First-principles data

At the B3LYP level, As4 Ga3 In5 P4 [Cm] (remark: doubtful: it includes the strain energy of another functional's geometry) shows an energy of mixing from In2PAs and Ga2PAs in the Pmc21 structure of 23.00 meV/atom.
At the DFT-r2SCAN level, P substituting for C (site 1 of 5) in WSi4C5 [R3m] (6.67% P) shows a density of states within about 0.4 eV of the Fermi level of 0.210 states/eV per atom.
According to AK13, zinc on the cadmium site (site 1 of 3) in Cd6 S5 Se1 [P-4m2] (1 in 12) has a computed widest gap near the Fermi level of 2.567 eV and a computed gap between filled and empty levels of 2.567 eV.
According to HSEsol, a (100)-oriented surface of Bi1 Ni1 Te1 [Pmn21] (11.9 Å film) has a work function of 4.7 eV.